NH3BH3 (borane-ammonia complex) (Cmc21) by r²SCAN+rVV10 -> ω_max 3497 cm-1, highest long-wavelength LO phonon frequency ω_LO 3497 cm-1, phonon band centre 1319 cm-1, Debye temperature from the mean phonon frequency 2531 K, width of the widest forbidden frequency range between phonon bands 929 cm-1, E_ZPE 245.4 meV per atom
Sn2RuNiNb2 (I-42d) by DFT (r2SCAN) -> ω_max 279 cm-1, highest long-wavelength LO phonon frequency ω_LO 279 cm-1, phonon band centre 180 cm-1, Debye temperature from the mean phonon frequency 345 K, width of the widest forbidden frequency range between phonon bands 0 cm-1, E_ZPE 33.5 meV per atom